First-principles data

r2SCAN+rVV10 run on TiCl4 adsorbed on the W(110)(2×1)-O surface with O in threefold hollows at 1/2 ML, coverage 0.88 per nm², intact (remark: partly dissociated, with a bond stretched by over 18%; at best metastable, as a reacted form is lower in r2SCAN+rVV10) finished: closest bonding distance of adsorbate Cl to surface W = 2.61 Å, closest bonding distance of adsorbate Ti to surface O = 2.06 Å, largest Δr(Ti–Cl) upon adsorption = 0.494 Å